{"formula": "triclinic Zr₄VCN₄", "sg": "P1", "case": "neutral missing nitrogen atom (site 4 of 4), 30-atom simulation cell", "xc": "DFT-r2SCAN", "average outward displacement of the defect's nearest neighbors [angstrom]": 0.052, "largest displacement of a host atom [angstrom]": 0.073}
{"formula": "Pt4Au", "sg": "I4/m", "case": "(100) surface, 9.4 Å film", "xc": "optPBE-vdW", "vacuum work function [eV]": 5.57}
{"formula": "cubic Cs₂LiCoC₆N₆", "sg": "Fm3̄m", "case": "neutral nitrogen-on-carbon antisite defect, 32-atom simulation cell", "xc": "DFT-PBEsol", "calculated electronic gap between occupied and empty levels [eV]": 0.670}
{"formula": "orthorhombic Ca₆RhPt", "sg": "Amm2", "case": "neutral interstitial calcium, 24-atom simulation cell", "xc": "DFT-HSE06", "DOS within ~0.4 eV of EF [states/eV per atom]": 0.507}
{"formula": "Cs3PS3", "sg": "R3m", "case": "neutral Li interstitial, 56-atom cell", "xc": "r2SCANh", "calculated widest band gap in the vicinity of the Fermi level [eV]": 1.820, "calculated electronic gap between occupied and empty levels [eV]": 1.820, "total magnetization of the cell [μB]": 1, "maximum site-projected spin moment [μB]": 0.316}
{"formula": "LaRh3In4", "sg": "Im-3m", "xc": "DFT-HSE06", "remark": "doubtful: it includes the strain energy of another functional's geometry", "formation energy [eV atom⁻¹]": -0.07}
{"formula": "4Ha-NbSe₂", "case": "silver substitutional on niobium (site 3 of 3), site fraction 1/12", "xc": "GFN1-xTB (tight binding)", "DOS within ~0.4 eV of EF [states/eV per atom]": 1.067}
{"formula": "InAl2P3", "sg": "Cc", "xc": "WC", "hole eff. mass (directional harmonic avg.) [m₀]": 0.295}
{"formula": "Ti4V9", "sg": "R-3m", "xc": "DFT (LDA)", "DOS within ~0.4 eV of EF [states/eV per atom]": 1.633}
{"formula": "Ti₂ZnN MAX phase", "case": "tantalum substitutional on titanium, site fraction 1/16", "xc": "SOGGA11", "remark": "doubtful: it includes the strain energy of another functional's geometry", "substitution energy [eV]": 0.76}
{"formula": "tetragonal Ta₃TiVC₅", "sg": "I4mm", "case": "neutral missing tantalum atom (site 3 of 3), vs. pure elements, 50 atoms/cell", "xc": "PET-OMAD-S (machine-learned potential)", "E_f [eV]": 4.79}
{"formula": "trigonal In₅Ga₂AlN₈", "sg": "P3m1", "case": "neutral missing gallium atom (site 2 of 2), 48-atom simulation cell", "xc": "DFT (LDA)", "remark": "doubtful: the moment doesn't fit the electron count, so bands are partly filled on this k-mesh", "total magnetization of the cell [μB]": 2.873, "maximum site-projected spin moment [μB]": 0.463}
{"formula": "Ru2Si", "sg": "C2/m", "case": "(001) surface, 21.7 Å film", "xc": "DFT-PBEsol", "DOS within ~0.2 eV of EF [states/eV per atom]": 0.698}
{"formula": "monoclinic Ca₂Ag₂Al₃Ga₃", "sg": "C2", "xc": "PET-MAD-S 1.6 (machine-learned potential)", "formation energy [eV atom⁻¹]": -0.39}
{"formula": "orthorhombic Pt₆Ni₅Zn", "sg": "Immm", "xc": "PET-OMat-S (machine-learned potential)", "G_VRH [GPa]": 77.12, "Young's modulus (Voigt–Reuss–Hill average) [GPa]": 205.4, "Poisson's ratio (Hill)": 0.332, "longitudinal sound velocity vl (polycrystalline) [km/s]": 4.423, "polycrystalline shear wave velocity [km/s]": 2.220, "Debye characteristic temperature from elastic data [K]": 311.1}
{"formula": "monoclinic Hf₃S₂Se₃Te", "sg": "Cm", "case": "neutral tellurium-on-sulfur antisite defect (site 2 of 2), vs. pure elements, 27 atoms/cell", "xc": "N12", "remark": "doubtful: it includes the strain energy of another functional's geometry", "E_f [eV]": 1.07}